- α-cristobalite SiO$_2$(101) with 4.9 single Si-OH groups per nm², reaction O-Hf(MeCp)2(OMe)* + NH3 → O-Hf(MeCp)2(NH2)* + MeOH (co-reactant's ligand exchange; following O-H* + Hf(MeCp)2Me(OMe) → O-Hf(MeCp)2(OMe)* + CH4; the grafted Hf is bonded to one O of the surface), surface supercell of 1.63 nm²: r²SCAN+rVV10 length of the new Hf-N bond in the product 2.14 Å, length of the new H-O bond in the product 1.03 Å
- amorphous Si3N4 with 4.3 NH2 and 4.3 NH per nm², reaction N-H* + Hf(MeCp)2Me2 → N-Hf(MeCp)2Me* + CH4 (Hf(MeCp)2Me2 = dimethylbis(methylcyclopentadienyl)hafnium), 2.33 nm² cell: r²SCAN+rVV10 (remark: its edge-sharing tetrahedra may be unusually reactive; one patch of a glass that a learned potential made; the slab has a lower form) length of the new Hf-N bond in the product 2.06 Å